Simulation summary

Formula  Symmetry  Case  Theory  Remark  Result
4H-SiC  P63mc  Al on Si's site next to Cl on C's site, in its lowest form at each charge  r2SCAN  not checked against measurements  (0/+) defect level above the top of the valence band 1.99 eV; pressure coefficient of the energy separation from the VBM up to the (+1/0) level 5 meV/GPa; pressure coefficient of EC − ε(+1/0) -2 meV/GPa
amorphous Ga-Zn oxide (Ga:Zn = 1:1)  -  O atom (bonded to 2 Ga and 1 Zn; 2.81 Å from the defect) at interstitial H (charge -1; as H on metal; nearest metals Ga at 1.6 Å, Zn at 1.7 Å, Zn at 2.7 Å, Ga at 2.7 Å and Ga at 3.2 Å)  r2SCAN  not checked against measurements; a learned potential made the glass; usually not the lowest form at this charge; includes a lasting rearrangement of the glass; without the cell's charged background, about 0.2 eV higher per unit of positive charge; with the core hole its sign may differ  initial-state contribution to the O 1s binding energy shift from the average over O atoms in the defect-free film -0.23 eV; initial-state O 1s core-level shift (CLS) from the same atom's binding energy in the pristine structure -0.34 eV
Al(CH3)2Cl adsorbate on the RhAl(110) slab with mixed Al–Rh termination and a pre-existing adlayer of 7.9 CH3 units per nm²  -  surface cell area 1.01 nm²  rev-vdW-DF2  this method missed its lab check on clean surfaces  adsorption energy ΔE_ads (exothermic negative) -0.59 eV
GaEt3 adsorbed on chlorinated rutile TiO2(110), with 2.6 terminal Cl and 2.6 bridging Cl per nm²  -  molecular adsorption, coverage 0.87 nm⁻²  r²SCAN+rVV10  at best metastable, as a reacted form is lower in r2SCAN+rVV10  q_ads (Bader, net) 0.14 e; shift in the local vacuum level above the surface upon adsorption -0.33 eV
reaction Ir(C2H4)2(Cp)* → Ir(C2H4)2* + (Cp)* on Ir(111) precovered with 5.0 O per nm²  -  surface cell area 1.61 nm²  r²SCAN+rVV10//rev-vdW-DF2  the same calculation in rev-vdW-DF2 missed its lab check on clean surfaces' barriers; the saddle is mainly another motion than the bond's breaking  forward activation barrier from the adsorbed reactant 0.99 eV
zircon-type hafnium silicate  -  La–H defect pair (La(Hf)–H(i)), charge 0, C1 symmetry, atom: the defect's H, with 1 O as neighbours  r2SCAN  -  H···O distance to the nearest acceptor that the O–H bond points toward 1.87 angstrom; donor–acceptor distance d(O···O) for the closest acceptor faced by O–H 2.85 angstrom; θ(O-H...O) to the closest acceptor in front of the O-H bond 168 deg
monoclinic hafnium oxide  P21/c  Lu–Lu defect pair (LuHf–LuHf), net magnetization 1 μB (q = -1), 0 μB (q = -2), metastable geometry for q = -2  HISS  one charge is never the lowest (negative U); the pair isn't bound at some charges  offset ΔQ of the potential energy curve minima for charge states -1 and -2 3.62 amu^½ Å; maximum ionic displacement between the -1 and -2 charge states 0.19 angstrom
initially bare W(110), then modified (added O: 7.1 per nm²)  -  recoil ejection of W from the surface, kick along the outward normal to the W atom, which has 10 W-W and 2 W-O bonds to the surface and lies 1.15 Å below the highest atom, 0.85 nm² cell at 0 K  r²SCAN+rVV10 on r²SCAN geometries  the same calculation in r2SCAN missed its lab check on differences between elements' cohesive energies; may be of another electronic state than r2SCAN's; the free atom's calculated spin isn't the real one's  ΔE for removal of neutral W to infinity (all atoms frozen) 11.79 eV
intermediate in the gas-phase ligand-exchange reaction Ga(C2H5)2(CH3) + Al(CH3)3 → Ga(C2H5)(CH3)2 + Al(C2H5)(CH3)2  -  spin multiplicity 1, containing both the breaking and the forming bonds  PW6B95-D3(BJ)//ωB97X-D3(BJ)  not checked against measurements  enthalpy relative to the separated reactants at 298 K -63.6 kJ/mol
S-covered Ru(10-10) at a coverage of 6.5 S atoms/nm², starting from the clean surface  -  0.92 nm² surface cell  RPBE//r²SCAN+rVV10  r2SCAN+rVV10 missed its lab check on level shifts; r2SCAN+rVV10's magnetism here may be an artefact  work function (WF) 4.87 eV; change in surface work function compared with the surface before modification 0.31 eV
first intermediate in the aqueous cleavage of the Si-N bond of Si(NHSiH3)(NH2)2-NHSiH3 (a cluster model of silicon nitride) by OH⁻ with N(CH3)4⁺  -  3 further explicit waters, etchant at 1 mol/L, its parts already together, associative path; at this point: adduct  ωB97M-V/SMD//B3LYP-D4  -  Wiberg bond order between the central Si and the leaving N 0.71; IAO-derived charge of the silicon center 1.69 e; charge of the departing N atom in the intrinsic atomic orbital basis -1.17 e; WBI(Si–O, new bond) 0.47
amorphous In-Ga mixed oxide with a molar In-to-Ga ratio of 1:1  -  Ga atom (bonded to 4 O; 3.02 Å from the defect) at an O vacancy (charge +2; the missing O was bonded to 1 In and 2 Ga; nearest metals Ga at 2.1 Å, In at 2.3 Å, Ga at 2.4 Å, Ga at 3.0 Å and In at 3.5 Å)  r2SCAN  such values missed their lab check; a learned potential made the glass  nuclear quadrupole coupling constant C_Q of ⁷¹Ga 9.8 MHz; ηQ 0.86
amorphous multicomponent oxide with In, Ga and Zn cations in a mole ratio of 10:1:1  -  O atom (bonded to 3 In and 1 Zn; 3.17 Å from the defect) at an O vacancy (charge +2; the missing O was bonded to 2 In and 1 Zn; nearest metals Zn at 1.9 Å, In at 2.2 Å, In at 2.3 Å, In at 3.2 Å and In at 3.5 Å)  HSE06 on r²SCAN geometries  such values missed their lab check; a learned potential made the glass  ¹⁷O C_Q -3.76 MHz
hexagonal IrAl3  P63/mmc  Na3As-type, (11-20)[1-100] shear, other stress components relaxed  r2SCAN  -  τ_true(γ = 18.7%) 8.65 GPa; τ_true(γ = 19.2%) 8.68 GPa; τ_true(γ = 19.7%) 8.40 GPa; τ_true(γ = 20.1%) 4.48 GPa; τ_true(γ = 21%) 3.35 GPa
a free-standing (001) film of 6 cation layers cut from polar orthorhombic (Pca21) ZrO2  -  polar axis c, 1×2 cell, with 2 × (OH⁻ added on the positive face and H⁺ added on the negative face), doped with 1 Ce for Zr per 53 Å² cell, dopants in the outermost cation layer at the polarization's positive face  PBEsol on r²SCAN+rVV10 geometries  not checked against measurements; sensitive to the arrangement of H  Δ[E_vac(+P face) − E_vac(−P face)] on doping 0.01 eV
low-cristobalite SiO2(101) (single-silanol coverage: 4.9 nm⁻²)  -  band of the C-C stretch of CH2 bonded to two C (mixed with the bend of CH bonded to two C and Ir; the 4th highest in wavenumber of 4 such; one mode per cell) at the reacting site after the step O-H* + Ir(EtCp)(cod) → O-Ir(cod)* + EtCpH (cod = 1,5-cyclooctadiene), cell area 1.6 nm²  r²SCAN+rVV10  not checked against measurements; the product may have lower forms  surface-normal component of the infrared intensity per cell 1.3 km/mol